Crystal; System; Functional; Remark; Result
freestanding (100)-oriented nonpolar Pbcn ZrO₂ thin film with a thickness of 6 cation layers; indexed on a 5.0 × 5.6 × 5.2 Å cell, in-plane lattice relaxed, with areas as cut, bare; LDA on r2SCAN+rVV10 geometries; "not checked against measurements; the Pbcn crystal isn't quite a minimum; the film left that phase as it relaxed, and what it became depends on the search"; "excess energy per surface area (mean of both faces, relative to the crystal) 1.074 J/m²; energy relative to the bulk monoclinic (P21/c) phase 523.2 meV per cation; magnitude of the difference between its faces' vacuum levels 0.00 eV"
CH₄ on the Sc/Si-terminated ScSi(010) surface (c < a < b setting); -; rev-vdW-DF2; this method missed its lab check on binding energies; "harmonic free energy of adsorption at 10 Pa (200 °C) 0.64 eV; harmonic free energy of adsorption at 10 Pa (300 °C) 0.82 eV; harmonic free energy of adsorption at 10 Pa (400 °C) 0.99 eV"
amorphous InGaZnO4 with 6.9 OH per nm²; "band of the Ga-O stretch of O bonded to Ga, In and Zn (mixed with the Zn-O stretch of O bonded to two Ga and two Zn; one mode per cell) at the reacting site after the step O-H* + ZnEt2 → O-ZnEt* + C2H6, 1.2 nm² cell"; rev-vdW-DF2; "not checked against measurements; one small patch, and a learned potential made the glass; the product may have lower forms; less sure, as it couples to atoms that were held"; infrared intensity (per cell, field normal to the surface) 17 km/mol
C-type yttrium(III) oxide; nitrogen atom occupying an oxygen lattice site adjacent to a silicon atom occupying an yttrium lattice site, charge +3, spin 1/2, on the Y site with 6 O at a mean 2.28 Å, about C1 symmetry, nucleus: Y with 6 O at 2.17 to 2.66 Å, 3.48 Å from the atom with the most spin; DD-PBE0 on HSE06 geometries; -; net spin on the atom (in its Voronoi cell) 0.004 electrons
amorphous oxide with a metal composition of In:Ga:Zn = 1:4:1; O atom (neighbours Ga at 1.83 Å (which has 4 O), Ga at 1.83 Å (4 O), Zn at 1.90 Å (4 O)), defect-free, quenched sample 1, 1 eV broadening, energy scale calibrated to ZnO's measured peak; r2SCAN with half a core hole; "not checked against measurements; a learned potential made the glass"; "peak cross-section of the O K-edge absorption (1st of 3 peaks) 1.44 Mb; peak cross-section of the O K-edge absorption (2nd of 3 peaks) 1.44 Mb; peak cross-section of the O K-edge absorption (3rd of 3 peaks) 0.44 Mb"
bare RuO2(110); ordered monolayer of the phosphonic acid C12H27O3P (R-PO(OH)2 → RPO3H* + H*, R = dodecyl, H* on a surface anion), 5.1 molecules per nm², 2 per cell; optB88-vdW on rev-vdW-DF2 geometries; "not checked against measurements; r2SCAN+rVV10's magnetism here may be an artefact; noisy by about 0.05 eV"; work function of the uncoated surface 5.75 eV
gaseous CoCl(CO)3; name: tricarbonylchlorocobalt; binary-encounter-Bethe (BEB) theory on G0W0 levels//ωB97X-D3(BJ); "not checked against measurements; a ground state's spin is unsure"; "peak total electron-impact ionization cross section 15.4 Å²; electron energy at the peak of the ionization cross section 98 eV"
elementary step CF₃CHO* + * → CF₃CO* + H* on Ir(100); -; harmonic transition-state theory on optB88-vdW//rev-vdW-DF2; "the same calculation in rev-vdW-DF2 missed its lab check on barriers; no saddle was found on the path"; "log10 of the backward rate constant in s⁻¹ (300 °C, per site at unit coverages) 5.0; log10 of the reaction probability per collision from the gas (300 °C) 0.0"